Crystal  Symmetry  Functional  Mean electron mass [m_e]
Pb₂HgS₂I₂  No. 12  r²SCAN+SOC  0.53
Sn₂O₃  No. 12  HSE06+D3(BJ)  0.35